Computed values

At the DFT (r2SCAN) level, Ca$_{2}$Ir$_{2}$B (space group Immm, orthorhombic) shows a Ca 3d partial density of states at the Fermi level per eV per Ca atom of 0.13, an Ir 5d partial density of states at the Fermi level per eV per Ir atom of 0.26 and a B 2p partial density of states at the Fermi level per eV per B atom of 0.19.
According to DFT (r2SCAN), La$_{8}$RuIn$_{3}$ (space group P6$_{3}$mc, hexagonal) has a La 5d partial density of states at the Fermi level per eV per La atom of 0.56, a La 4f partial density of states at the Fermi level per eV per La atom of 0.059, a Ru 4d partial density of states at the Fermi level per eV per Ru atom of 0.30, an In 5s partial density of states at the Fermi level per eV per In atom of 0.013 and an In 5p partial density of states at the Fermi level per eV per In atom of 0.19.
According to DFT (r2SCAN), Sr$_{2}$Au$_{3}$Ga$_{4}$Si (space group P$\bar{4}$m2, tetragonal) has a Sr 4d partial density of states at the Fermi level per eV per Sr atom of 0.43, an Au 5d partial density of states at the Fermi level per eV per Au atom of 0.099, a Ga 4s partial density of states at the Fermi level per eV per Ga atom of 0.066, a Ga 4p partial density of states at the Fermi level per eV per Ga atom of 0.44 and a Si 3p partial density of states at the Fermi level per eV per Si atom of 0.31.
At the DFT (r2SCAN) level, BiTeO4 (space group C2/c) shows a Bi 6s partial density of states at the Fermi level per eV per Bi atom of 0.004, a Bi 6p partial density of states at the Fermi level per eV per Bi atom of 0.075, a Te 5s partial density of states at the Fermi level per eV per Te atom of 0.25, a Te 5p partial density of states at the Fermi level per eV per Te atom of 0.052 and an O 2p partial density of states at the Fermi level per eV per O atom of 0.11.
At the DFT (r2SCAN) level, TiAu$_{3}$Al$_{2}$ (space group P6$_{3}$/mmc, hexagonal) shows a Ti 3d partial density of states at the Fermi level per eV per Ti atom of 1.71, an Au 5d partial density of states at the Fermi level per eV per Au atom of 0.098 and an Al 3p partial density of states at the Fermi level per eV per Al atom of 0.26.
At the DFT (r2SCAN) level, Pt4B (space group I41/amd) shows a Pt 5d partial density of states at the Fermi level per eV per Pt atom of 0.48 and a B 2p partial density of states at the Fermi level per eV per B atom of 0.097.
At the r2SCAN+rVV10 level, BaSrNiZn (space group R3m, rhombohedral) shows a Ba 5d partial density of states at the Fermi level per eV per Ba atom of 0.61, a Sr 4d partial density of states at the Fermi level per eV per Sr atom of 0.53, a Ni 3d partial density of states at the Fermi level per eV per Ni atom of 0.31 and a Zn 3d partial density of states at the Fermi level per eV per Zn atom of 0.007.
According to DFT (r2SCAN), Pd2AgZn2 (space group P4/mbm) has a Pd 4d partial density of states at the Fermi level per eV per Pd atom of 0.14, an Ag 4d partial density of states at the Fermi level per eV per Ag atom of 0.040 and a Zn 3d partial density of states at the Fermi level per eV per Zn atom of 0.006.
According to DFT (r2SCAN), Sc4TiCo5 (space group P4/mmm) has a Sc 3d partial density of states at the Fermi level per eV per Sc atom of 0.26, a Ti 3d partial density of states at the Fermi level per eV per Ti atom of 0.48 and a Co 3d partial density of states at the Fermi level per eV per Co atom of 0.15.
According to DFT (r2SCAN), Y2IrZn (space group Amm2) has an Y 4d partial density of states at the Fermi level per eV per Y atom of 0.86, an Ir 5d partial density of states at the Fermi level per eV per Ir atom of 0.22 and a Zn 3d partial density of states at the Fermi level per eV per Zn atom of 0.013.
At the DFT (r2SCAN) level, La$_{2}$Cu$_{5}$Al$_{12}$ (space group R$\bar{3}$m, rhombohedral) shows a La 5d partial density of states at the Fermi level per eV per La atom of 0.51, a La 4f partial density of states at the Fermi level per eV per La atom of 0.21, a Cu 3d partial density of states at the Fermi level per eV per Cu atom of 0.093 and an Al 3p partial density of states at the Fermi level per eV per Al atom of 0.26.
According to DFT (r2SCAN), La$_{3}$Au$_{4}$Zn$_{2}$ (space group C2/m, monoclinic) has a La 5d partial density of states at the Fermi level per eV per La atom of 1.21, a La 4f partial density of states at the Fermi level per eV per La atom of 0.15, an Au 5d partial density of states at the Fermi level per eV per Au atom of 0.053 and a Zn 3d partial density of states at the Fermi level per eV per Zn atom of 0.006.